Computed values

FePd2Cu in I4/mmm; r²SCAN; net spin moment: 0.99 μB/atom
C₂CoU in P4/nmm; PBE; net spin moment: 0.00 μB/atom
Ba₃O₄Si₂Te₃ in R3m; HSEsol; net spin moment: 0.00 μB/atom
F₆KRb₂V in Fm3̄m; r2SCAN+U (remark: the magnetic order is undecided); net spin moment: 0.20 μB/atom
double perovskite AgCl₆Cs₂Sb in Fm3̄m; HSE06; net spin moment: 0.00 μB/atom
Ba₂Hg₂I₂O₃ in P1̄; r²SCAN; net spin moment: 0.00 μB/atom
As₄CuFe₃K₂ in Ima2; r2SCAN+rVV10; net spin moment: 0.00 μB/atom
AlMgTi₆ in P6̄m2; r²SCAN; net spin moment: 0.01 μB/atom
BiClCs₂F₄ in Amm2; r²SCAN; net spin moment: 0.00 μB/atom
Nb₂ReRu in Fm3̄m; PBE; net spin moment: 0.00 μB/atom
BaNd2ZnS5 in I4/mcm; r2SCANh (remark: 4f moments left out); net spin moment: 0.00 μB/atom
PdTa2S6 in C2/m; rev-vdW-DF2; net spin moment: 0.00 μB/atom
Ba2CaGa2Al2 in Immm; r²SCAN; net spin moment: 0.00 μB/atom
MnO₃V in P1; r²SCAN; net spin moment: 0.00 μB/atom
EuNO₂Ta in P4/mmm; r²SCAN; net spin moment: 0.00 μB/atom
F₆PbSnTl₂ in P1; r2SCAN+rVV10; net spin moment: 0.00 μB/atom
B₂Fe₂TaW in Pmn2₁; r²SCAN; net spin moment: 0.00 μB/atom
O₅V₃ in Cmcm; PBE; net spin moment: 0.62 μB/atom
IrMg₂Ru₄Si₃ in R3m; r²SCAN; net spin moment: 0.00 μB/atom
F₂Pb in P6̄2m; r²SCAN; net spin moment: 0.00 μB/atom
GeRh in P6₃/mmc; r²SCAN; net spin moment: 0.00 μB/atom
FeMoO₇V in R3̄; r2SCAN+U; net spin moment: 0.00 μB/atom
CsMgAs in P4/nmm; r²SCAN; net spin moment: 0.00 μB/atom
CoIr4Al5 in P4/mmm; r²SCAN; net spin moment: 0.00 μB/atom
hexagonal perovskite Ba₃LaO₉Ru₂; r²SCAN; net spin moment: 0.00 μB/atom
CuO₄PdSr₂ in I4̄2m; PBE; net spin moment: 0.00 μB/atom
AsCuHg₂Se₄ in Cm; r2SCAN+rVV10; net spin moment: 0.00 μB/atom
Cu₆O₈Y in Fm3̄m; r²SCAN; net spin moment: 0.06 μB/atom
GaLi₂Rh in F4̄3m; r²SCAN; net spin moment: 0.00 μB/atom
Y4Hf3O12 in P-1; r²SCAN; net spin moment: 0.00 μB/atom
INZr in P4/nmm; r2SCAN+rVV10; net spin moment: 0.00 μB/atom
ClEuF in Pnma; r²SCAN (remark: the magnetic order is undecided); net spin moment: 2.33 μB/atom